Computed values

crystal	space group	system	theory	result
ordered Si0.5Sn0.5	P-6m2	lead incorporated on the tin sublattice, with 25% lead	r2SCAN	lattice constant a 4.263 Å; lattice constant c 7.040 Å; mean distance from the doped site to its 4 nearest neighbours 2.708 Å; change in volume per atom 2.139 %
TaW2MoN4	Amm2	carbon incorporated on the nitrogen sublattice (next to 2 Ta and 4 W), with 25% carbon	r2SCAN	lattice constant a 2.849 Å; lattice constant b 5.806 Å; lattice constant c 10.08 Å; mean distance from the doped site to its 6 nearest neighbours 2.200 Å; change in volume per atom 0.490 %
HfZr2NbO8	Cmm2	-	PBEsol	lattice constant a 6.815 Å; lattice constant b 6.861 Å; lattice constant c 6.360 Å; density 6.498 g/cm³; mean distance to the nearest neighbour 2.050 Å; mean distance from Nb to its 6 nearest neighbours 2.036 Å
HfSiC2	P63mc	-	PBE	lattice constant a 3.369 Å; lattice constant c 10.82 Å; density 7.201 g/cm³; mean distance to the nearest neighbour 1.958 Å; shortest distance between two atoms 1.860 Å
FeNi5Ga2N2	I4/mmm	-	PBE	lattice constant a 5.375 Å; lattice constant c 7.538 Å
PbSi5N8	R-3m	carbon incorporated on the nitrogen sublattice (next to 1 Pb and 3 Si), on 1 of 16 sublattice sites	PBEsol	lattice constant a 5.674 Å; lattice constant c 14.25 Å; mean distance from the doped site to its 4 nearest neighbours 1.940 Å; change in volume per atom 0.634 %
LaRu2Si2	I4/mmm	Au substituting for Ru, 1 in 10	PBE	lattice constant a 4.221 Å; lattice constant c 10.11 Å; mean distance from the doped site to its 4 nearest neighbours 2.536 Å; change in volume per atom 0.409 %
InGaAlN3	P3m1	mercury incorporated on the indium sublattice (site 1 of 2), on 1 of 6 sublattice sites	PBEsol	lattice constant a 3.251 Å; lattice constant c 16.20 Å; mean distance from the doped site to its 4 nearest neighbours 2.217 Å; change in volume per atom -0.052 %